Computed values

Calculations on Sr2Pd3 [Cmce] with r²SCAN yield a resistivity times mean free path along worst axis of 41.2 ×10⁻¹⁶ Ω m². Calculations on the Mg-Pt-Al compound Mg2Pt3Al5 [Cmc21] with r²SCAN yield a resistivity times mean free path along worst axis of 28.8 ×10⁻¹⁶ Ω m². With r²SCAN, we obtain for the Nb-Cr compound Nb2Cr [I4/mmm] a resistivity times mean free path along worst axis of 10.6 ×10⁻¹⁶ Ω m² and a spin polarisation of current of -5 %. With r²SCAN, we obtain for the Na-Tl-In compound Na2TlIn6 [R-3m] a resistivity times mean free path along worst axis of 20.7 ×10⁻¹⁶ Ω m². With r²SCAN, we obtain for Nb4InSiC2 [P-6m2] a resistivity times mean free path along worst axis of 43.3 ×10⁻¹⁶ Ω m². Calculations on the tin arsenide Sn3As4 [C2/m] with r²SCAN+rVV10 yield a resistivity times mean free path along worst axis of 87.9 ×10⁻¹⁶ Ω m². With r²SCAN, we obtain for the Zr-Zn compound ZrZn4 [Imma] a resistivity times mean free path along worst axis of 19.0 ×10⁻¹⁶ Ω m². Calculations on the Y-Ru-Au compound Y3Ru2Au [P4/mmm] with r²SCAN yield a resistivity times mean free path along worst axis of 20.8 ×10⁻¹⁶ Ω m². Calculations on the Ta-Mn-Fe compound Ta2MnFe3 [P63/mmc] with r²SCAN yield a resistivity times mean free path along worst axis of 32.8 ×10⁻¹⁶ Ω m² and a spin polarisation of current of 2 %. Calculations on Cr2(PO4)3 [R-3c] with r²SCAN+U yield a resistivity times mean free path along worst axis of 82.7 ×10⁻¹⁶ Ω m² and a spin polarisation of current of 100 %. With r²SCAN, we obtain for Ca5Al2 [Ibam] a resistivity times mean free path along worst axis of 177 ×10⁻¹⁶ Ω m². Calculations on the iridium zinc silicide Ir2ZnSi [P4/mmm] with r²SCAN yield a resistivity times mean free path along worst axis of 14.5 ×10⁻¹⁶ Ω m². With r²SCAN, we obtain for Mo2Mn3Si [R-3m] a resistivity times mean free path along worst axis of 23.4 ×10⁻¹⁶ Ω m². With r²SCAN, we obtain for the Y-Ru-Cu compound Y6Ru2Cu [Immm] a resistivity times mean free path along worst axis of 48.7 ×10⁻¹⁶ Ω m².